Task: estimate the HSE06 result for PrSCl (space group P4/nmm) (+2.4% shear strain between [110] and [001]).
Answer: magnetization M 0.67 μ_B/atom

Q: What does PBEsol give for Co6MnTi (space group P4/mmm)?
A: The magnetization M is 0.03 μ_B/atom.

Q: What does HSE06 give for Rb2VBr5 (space group I4mm) (-2.4% uniaxial strain along [001], other dimensions held)?
A: The magnetization M is 0.25 μ_B/atom.

Q: What does GAM give for CoIrTi6 (space group I4/mmm) ([110]–[001] shear strain: +6.75%)?
A: The magnetization M is 0.09 μ_B/atom.

Task: estimate the r²SCAN result for GaMo4Te4Se4 (space group F-43m) (-0.75% biaxial strain parallel to (001)).
Answer: magnetization M 0.08 μ_B/atom

Q: What does TASK give for eriochalcite (H4CuO2Cl2) (at 2.5 gigapascals)?
A: The magnetization M is 0.11 μ_B/atom.

Task: estimate the HSE06 result for NiO (space group R3m).
Answer: magnetization M 1.00 μ_B/atom

Q: What does PBEsol give for Zr2CoPtCu2In2 (space group P-4m2)?
A: The magnetization M is 0.03 μ_B/atom.

Task: estimate the PBEsol result for Zn5MnIr2 (space group I4/mmm).
Answer: magnetization M 0.45 μ_B/atom

Task: estimate the PBEsol result for Pb2Cu2CoO2S2 (space group I4/mmm).
Answer: magnetization M 0.20 μ_B/atom

Task: estimate the PBEsol result for GaFe2AgTe4 (space group Aem2) (remark: not the ground state).
Answer: magnetization M 0.82 μ_B/atom

Task: estimate the rMS-RPBEl result for Mn3N2 (manganese(II) nitride) (space group I4/mmm) (remark: not the ground state).
Answer: magnetization M 1.50 μ_B/atom